{"compound": "α-V2O5", "space_group": "Pmmn", "system": "at 300 K", "method": "r²SCAN+rVV10", "a-axis lattice thermal conductivity [W m-1 K-1]": 11, "κ_lat (b axis) [W m-1 K-1]": 6.4, "lattice thermal conductivity along the c axis [W m-1 K-1]": 3.7, "measured": "thermal conductivity 4.4 W/(m K) (298 K)"}
{"compound": "RbSm2CuS4", "space_group": "Cmcm, no. 63", "system": "temperature: 600 K", "method": "DFT-r2SCAN", "phonon thermal conductivity [W m-1 K-1]": 1.3, "lattice thermal conductivity without isotope scattering [W m-1 K-1]": 1.3, "κ_lat (grain size 100 nm) [W m-1 K-1]": 1.1, "lattice thermal diffusivity (D_lat) [mm²/s]": 0.79, "isochoric heat capacity per unit volume [MJ/(m³ K)]": 1.66, "mode-heat-capacity-weighted average anharmonic linewidth as a percentage of frequency": 5.2}
{"compound": "LiCa4B3N6", "space_group": "Im-3m, no. 229", "system": "temperature: 300 K", "method": "DFT-r2SCAN", "phonon thermal conductivity [W m-1 K-1]": 4.4, "lattice thermal conductivity without isotope scattering [W m-1 K-1]": 4.8, "κ_lat (grain size 100 nm) [W m-1 K-1]": 3.8, "lattice thermal diffusivity (D_lat) [mm²/s]": 1.9, "isochoric heat capacity per unit volume [MJ/(m³ K)]": 2.34, "mode-heat-capacity-weighted average anharmonic linewidth as a percentage of frequency": 2.4}
{"compound": "SrSiO3", "space_group": "P-1", "system": "at 600 K", "method": "DFT-r2SCAN", "phonon thermal conductivity [W m-1 K-1]": 1.5, "lattice thermal conductivity without isotope scattering [W m-1 K-1]": 1.5, "κ_lat (grain size 100 nm) [W m-1 K-1]": 1.3, "lattice thermal diffusivity (D_lat) [mm²/s]": 0.57, "isochoric heat capacity per unit volume [MJ/(m³ K)]": 2.59, "mode-heat-capacity-weighted average anharmonic linewidth as a percentage of frequency": 4.3}
{"compound": "thenardite-type Cd2SiO4", "system": "temperature: 600 K", "method": "DFT-r2SCAN", "a-axis lattice thermal conductivity [W m-1 K-1]": 1.9, "κ_lat (b axis) [W m-1 K-1]": 1.9, "lattice thermal conductivity along the c axis [W m-1 K-1]": 2.5}
{"compound": "CdSnGeAsP", "space_group": "P1, no. 1", "system": "temperature: 300 K", "method": "DFT-r2SCAN", "a-axis lattice thermal conductivity [W m-1 K-1]": 3.7, "κ_lat (b axis) [W m-1 K-1]": 3.2, "lattice thermal conductivity along the c axis [W m-1 K-1]": 2.4}
{"compound": "InGa2Sb3", "space_group": "Cc", "system": "at 300 K", "method": "r²SCAN+rVV10", "a-axis lattice thermal conductivity [W m-1 K-1]": 14, "κ_lat (b axis) [W m-1 K-1]": 12, "lattice thermal conductivity along the c axis [W m-1 K-1]": 13}
{"compound": "Ba3LaS4", "space_group": "P2/c", "system": "at 300 K", "method": "r²SCAN+rVV10", "remark": "metallic, and in good metals electrons carry most of the heat; the lattice part leaves out scattering by electrons, so may be too high", "a-axis lattice thermal conductivity [W m-1 K-1]": 8.0, "κ_lat (b axis) [W m-1 K-1]": 7.8, "lattice thermal conductivity along the c axis [W m-1 K-1]": 8.1}
{"compound": "NaMnAs", "space_group": "P4/nmm", "system": "at 600 K", "method": "DFT-r2SCAN", "phonon thermal conductivity [W m-1 K-1]": 2.1, "lattice thermal conductivity without isotope scattering [W m-1 K-1]": 2.1, "κ_lat (grain size 100 nm) [W m-1 K-1]": 1.7, "lattice thermal diffusivity (D_lat) [mm²/s]": 1.0, "isochoric heat capacity per unit volume [MJ/(m³ K)]": 2.00, "mode-heat-capacity-weighted average anharmonic linewidth as a percentage of frequency": 3.1}
{"compound": "Ga(IO3)3", "space_group": "P63, no. 173", "system": "temperature: 600 K", "method": "DFT-r2SCAN", "phonon thermal conductivity [W m-1 K-1]": 1.1, "lattice thermal conductivity without isotope scattering [W m-1 K-1]": 1.1, "κ_lat (grain size 100 nm) [W m-1 K-1]": 1.0, "lattice thermal diffusivity (D_lat) [mm²/s]": 0.43, "isochoric heat capacity per unit volume [MJ/(m³ K)]": 2.59, "mode-heat-capacity-weighted average anharmonic linewidth as a percentage of frequency": 5.4}
{"compound": "AgAlSiSe4", "space_group": "I-4", "system": "at 300 K", "method": "r²SCAN+rVV10", "a-axis lattice thermal conductivity [W m-1 K-1]": 2.2, "κ_lat (b axis) [W m-1 K-1]": 2.2, "lattice thermal conductivity along the c axis [W m-1 K-1]": 2.1}
{"compound": "NaYO2", "space_group": "C2/c, no. 15", "system": "temperature: 300 K", "method": "DFT-r2SCAN", "phonon thermal conductivity [W m-1 K-1]": 5.5, "lattice thermal conductivity without isotope scattering [W m-1 K-1]": 5.5, "κ_lat (grain size 100 nm) [W m-1 K-1]": 3.9, "lattice thermal diffusivity (D_lat) [mm²/s]": 2.2, "isochoric heat capacity per unit volume [MJ/(m³ K)]": 2.57, "mode-heat-capacity-weighted average anharmonic linewidth as a percentage of frequency": 2.1}